DFT results

formula  system  method  remark  energy of the transition state relative to the gas-phase reactant [eV]
elementary step Mo((CH3)3CN)2Cl2* → Mo((CH3)3CN)Cl2* + (CH3)3CN* on an O-precovered (11.4 nm⁻²) Mo(110) slab  periodic surface cell of 1.75 square nanometres  optB88-vdW//rev-vdW-DF2  the same calculation in rev-vdW-DF2 missed its lab check on clean surfaces' barriers; the layer has a lower arrangement that the search missed; the layer rearranges into a higher form than its reference, and a lower one may exist  -1.21
reaction Ru(hfac)2(CO)2* → Ru(CF3C(O)CC(CF3)O)(hfac)(CO)2* + H* on Ru(0001) precovered with 12.6 Si per nm²  1.59 nm² cell, hfac: hexafluoroacetylacetonate  r2SCAN+rVV10//rev-vdW-DF2  the same calculation in rev-vdW-DF2 missed its lab check on clean surfaces' barriers; the layer has a lower arrangement that the search missed; the layer rearranges into a lower form than its reference; the search may have missed a lower arrangement of the layer  -1.25
dissociation of adsorbed Ir(CH2CHCH2)(CO)3 into adsorbed Ir(CH2CHCH)(CO)3 and H on H-precovered Ir(211) (5.5 H atoms per nm²)  periodic surface cell of 1.82 square nanometres  r2SCAN+rVV10//rev-vdW-DF2  the same calculation in rev-vdW-DF2 missed its lab check on clean surfaces' barriers  -3.08
the reaction Rh(Me-amd)(CO)2* → Rh(CH3NC(CH3)NCH2)(CO)2* + H* on Rh(111) precovered with 23.5 B per nm²  1.57 nm² cell, Me-amd: N,N'-dimethylacetamidinate  RPBE//rev-vdW-DF2  the layer has a lower arrangement that the search missed; the surface itself rearranges; the search may have missed a lower arrangement of the layer  0.63